Calculated properties

Formula	System	Method	Remark	Thermodynamic charge-state transition energy (+2/0) measured from the valence band top of amorphous InGaZnO$_{4}$ [eV]
Mg_Ga + H near the interface of amorphous SiO$_{2}$ on amorphous InGaZnO$_{4}$	2.7 Å into the amorphous InGaZnO4 from interface 1	HISS	one site in one model; involves a charge at which the stack's own anions bond to each other; the same calculation in HSE06 missed its lab check	1.17